DFT results

orthorhombic Si4GeSn3 (Pmm2), neutral antisite silicon on the tin sublattice (next to 1 Ge, 2 Si and 1 Sn), 32-atom cell / optB88-vdW / electronic density of states near the Fermi level (within about 0.4 eV) 0.070 states/eV per atom
Na2Tl3Br5, (100) film, about 13 Å thick (on the ordered crystal's own axes), with Cs for the outermost Tl / DFT (LDA) / electron affinity (EA) 1.9 eV
orthorhombic PdTa2 (Fmmm), neutral vacant tantalum site, 27-atom cell, Ta-rich / hybrid DFT (HSE06) (remark: doubtful: it includes the strain energy of another functional's geometry) / formation enthalpy 2.8 eV
Mg2ZrSnO6 (R3), neutral Mg vacancy (site 1 of 2), 40-atom cell / DFT (r2SCAN) / net spin magnetisation per cell 2 μB / maximum local spin moment 0.267 μB